First-principles data

1. K₂In₂I₅Br in No. 1: HISS+SOC calculated band-gap energy 1.55 eV
2. Sc₂HfIn₃ in No. 123: r2SCAN+D3(BJ)-ATM calculated band-gap energy 0.00 eV